Formula	Case	Functional	Remark	Nuclear quadrupole coupling constant of ¹⁷O [MHz]	Site spin magnetisation (Voronoi-cell integration) [electrons]
alpha-aluminium oxide	C–Ga complex (C$_{O}$–Ga$_{Al}$), charge +1, spin 1/2, about C1 symmetry, nucleus: O with 4 Al at 1.85 to 2.17 Å, 2.5 Å from the atom with the most spin	r2SCAN on HSE06 geometries	this charge is never the stable one	1.97	0.060